Computed values

a-InGaZnO4 at a low density of 4.75 g/cm³, O atom (neighbours Ga at 1.84 Å (which has 4 O), Ga at 1.86 Å (3 O), Zn at 1.91 Å (4 O); 2.99 Å from the defect) at an O vacancy with one H 3.6 Å away (charge 0; as H on metal; the missing O was bonded to 1 In, 2 Ga and 1 Zn; the metals nearest to the vacant site are Ga at 1.8 Å, Zn at 2.7 Å, Ga at 3.0 Å, Ga at 3.4 Å and Ga at 3.7 Å)
functional: r2SCAN
remark: not checked against measurements; a learned potential made the glass; this form is never the stable one in HSE06
isotropic ¹⁷O hyperfine coupling: -95.0 MHz
principal ¹⁷O hyperfine value (smallest in size): -81.0 MHz
principal ¹⁷O hyperfine value (middle in size): -82.0 MHz
principal ¹⁷O hyperfine value (largest in size): -121 MHz